{"formula": "ordered Zr₀.₅Ti₀.₅N(112̄0) surface", "sg": "R3̄m, #166", "case": "7.8 Å thick", "xc": "PET-OMAD-S (machine-learned potential)", "surface energy [J/m2]": 2.82}
{"formula": "ZrTiO4", "sg": "Pmma", "case": "(100) surface, 7.8 Å film", "xc": "DFT (PBEsol)", "surface energy [J/m2]": 0.76}
{"formula": "MgSiO3", "sg": "R3c", "case": "(11-20) surface, 9.8 Å film", "xc": "DFT (PBE)", "surface energy [J/m2]": 1.03}
{"formula": "YTaC₂(101̄0) surface", "sg": "R3̄m, #166", "case": "4.7 Å thick", "xc": "PET-OMAD-S (machine-learned potential)", "surface energy [J/m2]": 3.29}
{"formula": "VCoSi(110) surface", "sg": "F4̄3m, #216", "case": "7.7 Å thick", "xc": "r2SCAN meta-GGA", "surface energy [J/m2]": 2.95}
{"formula": "TaNbN(100) surface", "sg": "P4/nmm, #129", "case": "4.7 Å thick", "xc": "DFT (PBEsol)", "remark": "doubtful: it includes the strain energy of another functional's geometry", "surface energy [J/m2]": 2.71}
{"formula": "CaAlAs", "sg": "P3m1", "case": "(11-20) surface, 4.0 Å film", "xc": "PET-MAD-S 1.6 (machine-learned potential)", "surface energy [J/m2]": 0.83}
{"formula": "HfZr2N3", "sg": "P-3m1", "case": "(10-10) surface, 8.3 Å film", "xc": "vdW-DF-C09", "remark": "doubtful: it includes the strain energy of another functional's geometry", "surface energy [J/m2]": 3.21}
{"formula": "Sc₂InGaO₆(101̄0) surface", "sg": "P3̄m1, #164", "case": "11.7 Å thick", "xc": "MACE-MPA-0+D3(BJ) (machine-learned potential)", "surface energy [J/m2]": 1.10}
{"formula": "D019 Ti₃Ga(0001) surface", "sg": "P6₃/mmc, #194", "case": "11.5 Å thick", "xc": "DFT (PBEsol)", "surface energy [J/m2]": 2.17}
{"formula": "rock-salt lutetium monoselenide(110) surface", "sg": "Fm3̄m, #225", "case": "3.9 Å thick", "xc": "DFT (PBEsol)", "surface energy [J/m2]": 0.99}
{"formula": "NbCu(112̄0) surface", "sg": "P6₃/mmc, #194", "case": "8.0 Å thick", "xc": "DFT (PBE)", "remark": "doubtful: it includes the strain energy of another functional's geometry", "surface energy [J/m2]": 1.04}
{"formula": "2-manganese tetraphosphide(010) surface", "sg": "P1̄, #2", "case": "10.7 Å thick", "xc": "MACE-MPA-0 (machine-learned potential)", "surface energy [J/m2]": 0.76}
{"formula": "GaAl₄As₄Sb(112̄0) surface", "sg": "R3m, #160", "case": "4.1 Å thick", "xc": "PET-MAD-S 1.6 (machine-learned potential)", "surface energy [J/m2]": 0.60}
{"formula": "fluorite CdF2", "sg": "Fm-3m", "case": "(110) surface, 11.2 Å film", "xc": "optB86b-vdW", "remark": "doubtful: it includes the strain energy of another functional's geometry", "surface energy [J/m2]": 0.69}
{"formula": "ordered Ga₀.₅Al₀.₅P(112̄0) surface", "sg": "P3m1, #156", "case": "9.7 Å thick", "xc": "DFT (PBE)", "surface energy [J/m2]": 0.73}